First-principles data

| Compound | Space group | System | Method | Remark | Result |
|---|---|---|---|---|---|
| GeSb₂Se₂Te₂ | R3̄m, No. 166 | -1% biaxial strain in the (10-10) plane | PET-OMat-S (machine-learned potential) | - | energy relative to the unstrained structure 1.106 meV atom⁻¹; average in-plane stress (tensile positive) -0.598 GPa |
| Ca2AgCuP2 | P-6m2 | - | HSE06 hybrid DFT | - | C33 90.36 GPa; C44 36.51 GPa; polycrystalline Poisson's ratio ν (Hill average) 0.242; polycrystalline longitudinal sound velocity 5.404 km s⁻¹; transverse wave speed cT in a polycrystalline solid 3.154 km s⁻¹; elastic Debye temperature θD 384.4 K |
| Sc2GaP | Cmcm | - | GGA-PBEsol | - | ΔHf -1.10 eV per atom |
| Ga3Al2P5 | R3m | - | r2SCAN meta-GGA | - | frequency of the lowest Γ-point optical mode (negative values denote imaginary frequencies) 60.11 cm^-1; Tr(κL)/3 at 300 K 48.59 W/mK; phonon thermal conductivity κph in the plane normal to c at 300 K 56.24 W/mK; average κL at 300 K (isotopically pure) 49.98 W/mK |
| Ca2Pd3Al | R-3m | - | MS-B86bl | - | atomic volume 19.1 Å3/atom |
| CoCu₅ | P4/mmm, No. 123 | +2.25% uniaxial strain along [001], other dimensions held | r2SCAN meta-GGA | without LO-TO splitting | top zone-centre optical mode 246 cm^-1 |
| Mo₃Nb₃Pt₂ | R32, No. 155 | - | SevenNet-0 (machine-learned potential) | - | VRH shear modulus G 41.41 GPa; E_VRH 117.2 GPa; C11 292.6 GPa; C12 200.0 GPa; C13 210.7 GPa; C33 251.6 GPa |
| BaOSeZn | P3m1, No. 156 | - | GGA-PBEsol | - | ΔHf -1.76 eV per atom |
| Ge₃Nb₂ | I4/mmm, No. 139 | on the lattice of W2Ge3 | r2SCAN meta-GGA | - | average nearest-neighbor distance ⟨dNN⟩ 2.701 angstrom; ⟨d⟩ from the Nb site to its 14 NNs 2.890 angstrom |
| Ge3Ga3Sb3SeS2 | P31m | +2% uniaxial strain along [11-20], other dimensions held | r2SCAN+D3(BJ) | - | average nearest-neighbor distance ⟨dNN⟩ 2.471 angstrom; shortest Sb–X distance (X in the first shell) 2.601 angstrom; longest Sb–neighbour distance in the first coordination sphere 2.616 angstrom |
| CaLaSi₄ | I4̄m2, No. 119 | - | HSE06 hybrid DFT | - | theoretical E_gap 0.00 eV |
| CoFeGaV | F4̄3m, No. 216 | +0.8% biaxial strain in the (001) plane | SevenNet-0 (machine-learned potential) | without LO-TO splitting | top zone-centre optical mode 203 cm^-1 |
| Sr2SeF2 | I4/mmm | - | MS-PBEl | - | theoretical E_gap 3.57 eV |
| C₃Ta₂VW | R3m, No. 160 | - | HSE06 hybrid DFT | - | theoretical E_gap 0.00 eV |
| AlCuHfIr | F4̄3m, No. 216 | - | HSE06 hybrid DFT | - | theoretical E_gap 0.00 eV |
| AgI₆LiPb₂ | R3, No. 146 | - | DSH | - | theoretical minimum vertical band gap 3.668 eV |